compound & symmetry & system & method & volume per atom [Å³ per atom] \\
\hline
Fe$_{2}$GaO$_{4}$ & #74 & -1.2% biaxial strain in the (001) plane & MACE-MPA-0 (machine-learned potential) & 11.3 \\
SbTaBi$_{2}$F$_{2}$ & #187 & - & optB88-vdW & 20.9 \\
TaVC$_{2}$ & #187 & at 3 GPa & GGA-PBEsol & 9.8 \\
BiAgO$_{2}$ & #166 & - & GGA-PBE & 18.9 \\
Ag5Cl4Br & I4/mmm & - & GGA-PBE & 23.1 \\
TlGa$_{2}$P$_{3}$ & #119 & - & DFT-LDA & 21.8 \\
SnGeSeTe & #38 & -2.25% biaxial strain in the (001) plane & GGA-PBE & 27.6 \\
ordered CsCl$_{0.6}$Br$_{0.4}$ & #65 & +1% uniaxial strain along [010] & vdW-DF-cx & 35.7 \\